Simulation summary

A surface Zn atom (bonded to 4 O; 1.3 Å below the adsorbate-free surface's top heavy atom) beside the adsorbed product of the step O-H* + Sn(OMe)4 → O-Sn(OMe)3* + MeOH on hydroxylated (0001) slab of wurtzite ZnO (bridging OH: 5.6 nm⁻²) (at a coverage of 0.92/nm²) was studied in PBEsol ΔSCF on r2SCAN+rVV10 geometries (remark: its lab check passed, but had no case like this; the slab has an unscreened polarization field; the slab's own field lowers the top's lines by roughly 0.2 eV against the substrate's; the product may have lower forms), where its binding energy offset of the zinc 2p3/2 photoemission peak from the substrate's own peak equals 0.57 eV.